With r²SCAN, we obtain for Pt2CoMo (space group No. 139) a magnetic moment per atom of 0.10 μB/atom.
Calculations on Al2FeTa (space group No. 8) with r²SCAN yield a formation energy from the elements of -0.24 eV/atom.